Simulation summary

| formula | system | method | remark | areal density of contacts from the film's Zr to the electrode's Ir [per nm²] | shortest length of contacts from the film's Zr to the electrode's Ir [Å] | mean length of contacts from the film's Zr to the electrode's Ir [Å] |
|---|---|---|---|---|---|---|
| a shorted capacitor of polar (Pca21) Hf0.5Zr0.5O2 (001) between O-ended IrO2(100) electrodes | 8 cation planes thick, ordered alloy, rutile IrO2 strained to fit the film, abrupt single-domain model, polarization counted from cubic fluorite, with 1 O added for each outermost cation at its top interface, polarized away from the top interface, at the interface that the polarization points toward | r2SCAN+rVV10 | not checked against measurements; the film became distorted at an interface; the film reconstructed here | 7.6 | 2.96 | 3.26 |